phonons alone in r²SCAN, at 300 K gives Ho2Pt8B (Amm2) an electron mean free path λ at room temperature (r2SCAN) of 5.4 nm.

phonons alone in r²SCAN, at 300 K gives cubic Li$_{2}$NiGa (F$\bar{4}$3m) an electron mean free path λ at room temperature (r2SCAN) of 9.9 nm.

phonons alone in r²SCAN, at 300 K predicts that gamma-TiCu has an electron mean free path λ at room temperature (r2SCAN) of 6.4 nm.

phonons alone in r²SCAN, at 300 K predicts that rhombohedral ScHf$_{5}$N$_{5}$ (R3m) has an electron mean free path λ at room temperature (r2SCAN) of 5.1 nm.

phonons alone in r²SCAN, at 300 K predicts that Zr5TaC6 (C2/m) has an electron mean free path λ at room temperature (r2SCAN) of 11.1 nm.

phonons alone in r²SCAN, at 300 K gives tetragonal YCu$_{4}$P$_{2}$ (P4$_{2}$/mnm) an electron mean free path λ at room temperature (r2SCAN) of 11.9 nm.

phonons alone in r²SCAN, at 300 K predicts that trigonal Sn$_{2}$Se$_{3}$ (tin sesquiselenide) (P$\bar{3}$m1) has an electron mean free path λ at room temperature (r2SCAN) of 3.8 nm.

phonons alone in r²SCAN, at 300 K predicts that monoclinic Zr$_{5}$TaN$_{6}$ (C2/m) has an electron mean free path λ at room temperature (r2SCAN) of 2.7 nm.

phonons alone in r²SCAN, at 300 K gives orthorhombic Zr$_{3}$Rh$_{3}$Ga (Cmcm) an electron mean free path λ at room temperature (r2SCAN) of 3.0 nm.

phonons alone in r²SCAN, at 300 K gives orthorhombic Ca$_{2}$Pt$_{3}$Al$_{9}$ (Cmcm) an electron mean free path λ at room temperature (r2SCAN) of 20.3 nm.

phonons alone in r²SCAN, at 300 K gives trigonal Hf$_{2}$TiC$_{3}$ (P$\bar{3}$m1) an electron mean free path λ at room temperature (r2SCAN) of 20.8 nm.

phonons alone in r²SCAN, at 300 K gives rhombohedral Li$_{2}$ThPt$_{2}$ (R$\bar{3}$m) an electron mean free path λ at room temperature (r2SCAN) of 9.2 nm.

phonons alone in r²SCAN, at 300 K gives orthorhombic HfZrC (Imma) an electron mean free path λ at room temperature (r2SCAN) of 11.0 nm.